{"formula": "short-circuited W(110)/Pca2_1-Hf0.5Zr0.5O2(001)/W(110) heterostructure", "case": "8 cation planes thick, ordered alloy, bcc W strained to fit the film, abrupt single-domain model, polarization counted from cubic fluorite, with 1 O added for each outermost cation at its top interface, polarized toward the top interface", "xc": "r²SCAN+rVV10", "remark": "not checked against measurements", "out-of-plane electric field in the film (negative if it opposes the polarization) [MV/cm]": -0.4}
{"formula": "short-circuited MoN(0001)/Pca2_1-HfO2(111)/MoN(0001) heterostructure with each electrode terminated by its Mo plane", "case": "6 cation planes thick, NiAs-type MoN strained to fit the film, abrupt single-domain model, polarization counted from cubic fluorite", "xc": "RPBE on r²SCAN+rVV10 geometries", "remark": "not checked against measurements; the electrode is strained by up to 5.9%", "out-of-plane electric field in the film (negative if it opposes the polarization) [MV/cm]": -0.7}
{"formula": "tetragonal (P4mm) PbTiO3(001) sandwiched between short-circuited Pt(001) electrodes", "case": "17 cation planes thick, ending in TiO2, at -1% biaxial strain, fcc Pt strained to fit the film, abrupt single-domain model", "xc": "PBEsol on r²SCAN+rVV10 geometries", "remark": "not checked against measurements", "out-of-plane electric field in the film (negative if it opposes the polarization) [MV/cm]": -0.1}
{"formula": "capacitor stack at 0 V (film: wurtzite AlN (0001), both electrodes: Ru (0001))", "case": "12 cation planes thick, hcp Ru strained to fit the film, abrupt single-domain model", "xc": "LDA on r²SCAN+rVV10 geometries", "remark": "not checked against measurements; sensitive to the k-mesh", "out-of-plane electric field in the film (negative if it opposes the polarization) [MV/cm]": 0.6}
{"formula": "short-circuited thin-film capacitor of (001)-oriented P4mm BaTiO3 contacted by the RuO2 planes of two SrRuO3(001) electrodes", "case": "17 cation planes thick, ending in BaO, at -2% biaxial strain, cubic perovskite SrRuO3 strained to fit the film, abrupt single-domain model", "xc": "r²SCAN+rVV10", "remark": "not checked against measurements; sensitive to spin; carriers spilled into the film in r2SCAN+rVV10, so barriers and fields reflect a pinned band edge, not the interface", "out-of-plane electric field in the film (negative if it opposes the polarization) [MV/cm]": -4.0}
{"formula": "a shorted capacitor of tetragonal (P4mm) PbTiO3 (001) between VO2-ended SrVO3(001) electrodes", "case": "17 cation planes thick, ending in PbO, cubic perovskite SrVO3 strained to fit the film, abrupt single-domain model", "xc": "RPBE on r²SCAN+rVV10 geometries", "remark": "not checked against measurements; carriers spilled into the film in r2SCAN+rVV10, so barriers and fields reflect a pinned band edge, not the interface", "out-of-plane electric field in the film (negative if it opposes the polarization) [MV/cm]": -3.1}
{"formula": "short-circuited Mo(110)/Pca2_1-Hf0.5Zr0.5O2(001)/Mo(110) heterostructure", "case": "8 cation planes thick, ordered alloy, bcc Mo strained to fit the film, abrupt single-domain model, polarization counted from cubic fluorite, with Ti in place of all the outermost cations at its top interface, polarized toward the top interface", "xc": "RPBE on r²SCAN+rVV10 geometries", "remark": "not checked against measurements", "out-of-plane electric field in the film (negative if it opposes the polarization) [MV/cm]": 1.2}
{"formula": "short-circuited TiN(111)/Pca2_1-HfO2(001)/TiN(111) heterostructure with each electrode terminated by its Ti plane", "case": "8 cation planes thick, rock-salt TiN strained to fit the film, abrupt single-domain model, polarization counted from cubic fluorite", "xc": "RPBE on r²SCAN+rVV10 geometries", "remark": "not checked against measurements", "out-of-plane electric field in the film (negative if it opposes the polarization) [MV/cm]": 0.0}
{"formula": "short-circuited Rh/o-Hf0.5Zr0.5O2/Rh heterostructure (polar Pca2_1 phase, all layers (111)-oriented)", "case": "6 cation planes thick, ordered alloy, fcc Rh strained to fit the film, abrupt single-domain model, polarization counted from cubic fluorite", "xc": "PBEsol on r²SCAN+rVV10 geometries", "remark": "not checked against measurements", "out-of-plane electric field in the film (negative if it opposes the polarization) [MV/cm]": 0.6}
{"formula": "wurtzite Al0.67Sc0.33N(0001) film sandwiched between two Pt(111) electrodes under short-circuit boundary conditions", "case": "8 cation planes thick, ordered alloy with zigzag chains of the rarer cation, fcc Pt strained to fit the film, abrupt single-domain model", "xc": "PBEsol in Quantum ESPRESSO on r²SCAN+rVV10 geometries", "remark": "not checked against measurements", "out-of-plane electric field in the film (negative if it opposes the polarization) [MV/cm]": 1.9}
{"formula": "tetragonal (P4mm) KNbO3(001) sandwiched between short-circuited V(001) electrodes", "case": "17 cation planes thick, ending in NbO2, bcc V strained to fit the film, abrupt single-domain model", "xc": "r²SCAN+rVV10", "remark": "not checked against measurements; the electrode is strained by up to 5.8%; sensitive to spin; carriers spilled into the film in r2SCAN+rVV10, so barriers and fields reflect a pinned band edge, not the interface", "out-of-plane electric field in the film (negative if it opposes the polarization) [MV/cm]": -2.3}
{"formula": "CoSi2(001)/Pca2_1-Hf0.5Zr0.5O2(001)/CoSi2(001) junction in short circuit with Si termination of both electrodes", "case": "8 cation planes thick, ordered alloy, fluorite-type CoSi2 strained to fit the film, abrupt single-domain model, polarization counted from cubic fluorite", "xc": "LDA on r²SCAN+rVV10 geometries", "remark": "not checked against measurements; the electrode is strained by up to 5.1%", "out-of-plane electric field in the film (negative if it opposes the polarization) [MV/cm]": -0.4}
{"formula": "shorted capacitor of monoclinic (P21/c) HfO2 (001) between Si-ended CoSi2(001) electrodes", "case": "8 cation planes thick, clamped to the polar phase's lattice, twofold axis a along the polar phase's long axis, fluorite-type CoSi2 strained to fit the film, abrupt single-domain model", "xc": "r²SCAN+rVV10", "remark": "not checked against measurements; the electrode is strained by up to 5.6%", "out-of-plane electric field in the film (magnitude) [MV/cm]": 0.0}
{"formula": "short-circuited ZrB2(0001)/Al0.67Sc0.33N(0001)/ZrB2(0001) capacitor with a wurtzite film and Zr-terminated electrodes", "case": "8 cation planes thick, ordered alloy with zigzag chains of the rarer cation, AlB2-type ZrB2 strained to fit the film, abrupt single-domain model", "xc": "self-consistent HSE06 on r²SCAN+rVV10 geometries", "remark": "not checked against measurements; carriers spilled into the film in r2SCAN+rVV10, so barriers and fields reflect a pinned band edge, not the interface; a hybrid is unreliable in the metal", "out-of-plane electric field in the film (negative if it opposes the polarization) [MV/cm]": 10.4}
{"formula": "a shorted capacitor of polar (Pca21) Hf0.5Zr0.5O2 (111) between Ru(0001) electrodes", "case": "6 cation planes thick, ordered alloy, hcp Ru strained to fit the film, abrupt single-domain model, polarization counted from cubic fluorite, with 1/2 F added for each outermost cation at its top interface, polarized toward the top interface", "xc": "LDA on r²SCAN+rVV10 geometries", "remark": "not checked against measurements", "out-of-plane electric field in the film (negative if it opposes the polarization) [MV/cm]": 1.5}
{"formula": "short-circuited TiN(111)/Al0.67Sc0.33N(0001)/TiN(111) capacitor with a wurtzite film and Ti-terminated electrodes", "case": "8 cation planes thick, ordered alloy with zigzag chains of the rarer cation, at -2% biaxial strain, rock-salt TiN strained to fit the film, abrupt single-domain model", "xc": "PBEsol on r²SCAN+rVV10 geometries", "remark": "not checked against measurements; the electrode is strained by up to 7.5%", "out-of-plane electric field in the film (negative if it opposes the polarization) [MV/cm]": 6.1}
{"formula": "a shorted capacitor of tetragonal (P42/nmc) Hf0.5Zr0.5O2 (100) between Ti-ended TiN(111) electrodes", "case": "8 cation planes thick, ordered alloy, clamped to the polar phase's lattice, pseudocubic indices, fourfold axis in the plane along the polar phase's long axis, rock-salt TiN strained to fit the film, abrupt single-domain model", "xc": "TASK on r²SCAN+rVV10 geometries", "remark": "not checked against measurements", "out-of-plane electric field in the film (magnitude) [MV/cm]": 0.0}
{"formula": "wurtzite Al0.67Sc0.33N(0001) film sandwiched between two Al(111) electrodes under short-circuit boundary conditions", "case": "8 cation planes thick, ordered alloy with zigzag chains of the rarer cation, fcc Al strained to fit the film, abrupt single-domain model, with 1/3 N removed for each outermost cation at its top interface, polarized away from the top interface", "xc": "RPBE on r²SCAN+rVV10 geometries", "remark": "not checked against measurements", "out-of-plane electric field in the film (negative if it opposes the polarization) [MV/cm]": 1.8}
{"formula": "wurtzite AlN(0001) film sandwiched between two Ag(110) electrodes under short-circuit boundary conditions", "case": "8 cation planes thick, fcc Ag strained to fit the film, abrupt single-domain model", "xc": "LDA on r²SCAN+rVV10 geometries", "remark": "not checked against measurements; the electrode is strained by up to 7.0%; an electrode reconstructed", "out-of-plane electric field in the film (negative if it opposes the polarization) [MV/cm]": -7.5}
{"formula": "short-circuited NbN(111)/AlN(0001)/NbN(111) capacitor with a wurtzite film and Nb-terminated electrodes", "case": "8 cation planes thick, rock-salt NbN strained to fit the film, abrupt single-domain model", "xc": "r²SCAN+rVV10", "remark": "not checked against measurements; an electrode reconstructed", "out-of-plane electric field in the film (negative if it opposes the polarization) [MV/cm]": -3.0}
{"formula": "shorted TiC/KNbO3/TiC ferroelectric capacitor (tetragonal P4mm film, all layers (001)-oriented)", "case": "16 cation planes thick, ending in NbO2 below and KO above, rock-salt TiC strained to fit the film, abrupt single-domain model, polarized toward the top interface", "xc": "PBEsol on r²SCAN+rVV10 geometries", "remark": "not checked against measurements; the electrode is strained by up to 8.1%; sensitive to the k-mesh; carriers spilled into the film in r2SCAN+rVV10, so barriers and fields reflect a pinned band edge, not the interface", "out-of-plane electric field in the film (negative if it opposes the polarization) [MV/cm]": -1.8}
{"formula": "short-circuited TaN(111)/Pca2_1-ZrO2(001)/TaN(111) heterostructure with each electrode terminated by its Ta plane", "case": "8 cation planes thick, rock-salt TaN strained to fit the film, abrupt single-domain model, polarization counted from cubic fluorite", "xc": "RPBE on r²SCAN+rVV10 geometries", "remark": "not checked against measurements; an electrode reconstructed", "out-of-plane electric field in the film (negative if it opposes the polarization) [MV/cm]": 3.0}
{"formula": "a shorted capacitor of polar (Pca21) HfO2 (001) between Al(111) electrodes", "case": "8 cation planes thick, fcc Al strained to fit the film, abrupt single-domain model, polarization counted from cubic fluorite", "xc": "PBEsol on r²SCAN+rVV10 geometries", "remark": "not checked against measurements; the electrode is strained by up to 7.3%", "out-of-plane electric field in the film (negative if it opposes the polarization) [MV/cm]": 0.2}
{"formula": "a shorted capacitor of wurtzite AlN (0001) between NiAl(110) electrodes", "case": "8 cation planes thick, CsCl-type NiAl strained to fit the film, abrupt single-domain model", "xc": "r²SCAN+rVV10", "remark": "not checked against measurements; the electrode is strained by up to 6.0%", "out-of-plane electric field in the film (negative if it opposes the polarization) [MV/cm]": 2.7}
{"formula": "short-circuited TaC(111)/Al0.67Sc0.33N(0001)/TaC(111) capacitor with a wurtzite film and Ta-terminated electrodes", "case": "8 cation planes thick, ordered alloy with zigzag chains of the rarer cation, rock-salt TaC strained to fit the film, abrupt single-domain model", "xc": "LDA on r²SCAN+rVV10 geometries", "remark": "not checked against measurements; carriers spilled into the film in r2SCAN+rVV10, so barriers and fields reflect a pinned band edge, not the interface", "out-of-plane electric field in the film (negative if it opposes the polarization) [MV/cm]": -6.3}
{"formula": "t-PbTiO3(001) (space group P4mm) between Ru-terminated RuAl(001) electrodes in short circuit", "case": "17 cation planes thick, ending in TiO2, CsCl-type RuAl strained to fit the film, abrupt single-domain model", "xc": "LDA on r²SCAN+rVV10 geometries", "remark": "not checked against measurements; the electrode is strained by up to 8.0%; carriers spilled into the film in r2SCAN+rVV10, so barriers and fields reflect a pinned band edge, not the interface", "out-of-plane electric field in the film (negative if it opposes the polarization) [MV/cm]": -2.2}
{"formula": "tetragonal (P4mm) BaTiO3(001) sandwiched between short-circuited Fe(001) electrodes", "case": "17 cation planes thick, ending in BaO, bcc Fe strained to fit the film, abrupt single-domain model", "xc": "RPBE on r²SCAN+rVV10 geometries", "remark": "not checked against measurements; sensitive to the k-mesh; carriers spilled into the film in r2SCAN+rVV10, so barriers and fields reflect a pinned band edge, not the interface", "out-of-plane electric field in the film (negative if it opposes the polarization) [MV/cm]": -0.1}
{"formula": "a shorted capacitor of polar (Pca21) HfO2 (001) between W(110) electrodes", "case": "8 cation planes thick, bcc W strained to fit the film, abrupt single-domain model, polarization counted from cubic fluorite", "xc": "TASK on r²SCAN+rVV10 geometries", "remark": "not checked against measurements", "out-of-plane electric field in the film (negative if it opposes the polarization) [MV/cm]": 1.8}
{"formula": "short-circuited TaN(111)/Al0.75Sc0.25N(0001)/TaN(111) capacitor with a wurtzite film and Ta-terminated electrodes", "case": "8 cation planes thick, ordered alloy with zigzag chains of the rarer cation, rock-salt TaN strained to fit the film, abrupt single-domain model", "xc": "RPBE on r²SCAN+rVV10 geometries", "remark": "not checked against measurements; an electrode reconstructed", "out-of-plane electric field in the film (negative if it opposes the polarization) [MV/cm]": 1.3}
{"formula": "short-circuited ZrN(111)/Pca2_1-ZrO2(001)/ZrN(111) heterostructure with each electrode terminated by its Zr plane", "case": "8 cation planes thick, rock-salt ZrN strained to fit the film, abrupt single-domain model, polarization counted from cubic fluorite", "xc": "LDA on r²SCAN+rVV10 geometries", "remark": "not checked against measurements; the electrode is strained by up to 6.2%; a band edge is near the Fermi level in r2SCAN+rVV10, so carriers may spill into the film", "out-of-plane electric field in the film (negative if it opposes the polarization) [MV/cm]": -1.4}
{"formula": "short-circuited RhAl(001)/Al0.67Sc0.33N(0001)/RhAl(001) capacitor with a wurtzite film and Rh-terminated electrodes", "case": "8 cation planes thick, ordered alloy with zigzag chains of the rarer cation, CsCl-type RhAl strained to fit the film, abrupt single-domain model", "xc": "PBEsol on r²SCAN+rVV10 geometries", "remark": "not checked against measurements; the electrode is strained by up to 5.3%", "out-of-plane electric field in the film (negative if it opposes the polarization) [MV/cm]": -4.9}
{"formula": "short-circuited thin-film capacitor of (001)-oriented P4mm KNbO3 contacted by the NbO2 planes of two SrNbO3(001) electrodes", "case": "17 cation planes thick, ending in KO, cubic perovskite SrNbO3 strained to fit the film, abrupt single-domain model, polarity named as it started", "xc": "LDA on r²SCAN+rVV10 geometries", "remark": "not checked against measurements; the film lost most of its polarization as it relaxed; sensitive to the k-mesh; carriers spilled into the film in r2SCAN+rVV10, so barriers and fields reflect a pinned band edge, not the interface; rough, as the potential in the film isn't linear", "out-of-plane electric field in the film (negative if it opposes the polarization) [MV/cm]": 0.0}